Calculations on Ga5AlAs6 in Cm with r²SCAN yield a volume of 23 Å³/atom.
Calculations on CrZrHfN3 in I4mm with GGA-PBEsol yield a volume of 11 Å³/atom.
With GGA-PBEsol, we obtain for BaCaF4 in R-3m (-0.75% (11-20) biaxial strain) a volume of 16 Å³/atom.
With GGA-PBE, we obtain for TaP in P-6m2 a volume of 16 Å³/atom.